Within mBEEF, Au₄KRbCs₆P₄ (Cm) is found to have a hole mass (harmonic mean over directions) of 1.307 m_e.